CuNi5Sb2 [I4/mmm]
functional: LDA
remark: doubtful: it includes the strain energy of another functional's geometry
excess enthalpy over a mechanical mixture of Pm-3m Ni3Sb and Pm-3m Cu3Sb: 14.92 meV per atom

Cu3Ni3Sb2 [Fmmm]
functional: MACE-MPA-0 (machine-learned potential)
remark: doubtful: the cell and its end members may not have kept one structure
excess enthalpy over a mechanical mixture of Pm-3m Ni3Sb and Pm-3m Cu3Sb: 9.530 meV per atom